Computed values

[r2SCAN-L] AgIn4Ni (space group P4/mmm, tetragonal), +0.5% (001) biaxial strain: N(E) within ~0.2 eV of EF = 0.419 states/eV per atom
[HSE06] Pb2BeSnTe4 (space group P2/m): N(E) within ~0.2 eV of EF = 0.034 states/eV per atom
[MS2] AsW (space group P63/mmc, hexagonal): N(E) within ~0.2 eV of EF = 0.733 states/eV per atom
[PBEsol] Al3Pt2Rh (space group P4/mmm, tetragonal): N(E) within ~0.2 eV of EF = 0.384 states/eV per atom, VRH shear modulus G = 45.81 GPa, isotropic Young's modulus in the Voigt–Reuss–Hill (VRH) scheme = 128.0 GPa, second-order elastic constant C11 = 239.6 GPa, second-order elastic constant C12 = 178.8 GPa, second-order elastic constant C13 = 199.5 GPa
[LDA] BiSbTi2Zr2 (space group I4mm, tetragonal): N(E) within ~0.2 eV of EF = 0.622 states/eV per atom
[N12] Mo3Ru4Zn (space group R-3m, rhombohedral): N(E) within ~0.2 eV of EF = 1.117 states/eV per atom
[GAM] Hf8Mo (space group I4/mmm), on the lattice of Ta8Mo: N(E) within ~0.2 eV of EF = 1.363 states/eV per atom
[LDA] ordered Al0.5Ga0.5 (space group Cmcm, orthorhombic), fixed AlSb cell (remark: doubtful): N(E) within ~0.2 eV of EF = 0.661 states/eV per atom, mean carrier speed at the Fermi energy = 8.166 10⁵ m/s
[r2SCAN] TaVIr6 (space group P-6m2): N(E) within ~0.2 eV of EF = 0.341 states/eV per atom
[BEEF-vdW] Hf4Mn (space group Ibam, orthorhombic): N(E) within ~0.2 eV of EF = 1.127 states/eV per atom, spin polarization near the Fermi level = -9.34 %, max. atomic spin moment ms = 0.849 μB
[PBEsol] Fe8Ag (space group I4/mmm), -3.6% biaxial strain in the (001) plane: N(E) within ~0.2 eV of EF = 0.928 states/eV per atom, spin polarization near the Fermi level = -10.00 %, max. atomic spin moment ms = 2.429 μB, energy relative to the unstrained structure = 14.94 meV per atom, mean in-plane stress (negative in compression) = -6.011 GPa
[r2SCAN] AgCa2MoO6 (space group C2/m, monoclinic): N(E) within ~0.2 eV of EF = 0.351 states/eV per atom
[PBEsol] GaPt2 (space group P63/mmc, hexagonal), fixed Pt2Al cell: N(E) within ~0.2 eV of EF = 0.329 states/eV per atom
[MS-B86bl] MoW2 (space group Cmcm, orthorhombic): N(E) within ~0.2 eV of EF = 0.489 states/eV per atom
[rev-vdW-DF2] NbCrPt6 (space group P4/mmm): N(E) within ~0.2 eV of EF = 0.793 states/eV per atom, spin polarization near the Fermi level = 62.30 %, max. atomic spin moment ms = 3.116 μB
[PBEsol] In3BN2P2 (space group P3m1): N(E) within ~0.2 eV of EF = 0.103 states/eV per atom